BaCaCuO₃ (C2/m, monoclinic), (100) slab, 12.4 Å thick film; PBEsol+DMFT; largest lasting moment of a d shell in the paramagnet 0.242 μB; largest instantaneous moment of a d shell 0.901 μB; mass enhancement of the quasiparticles 1.511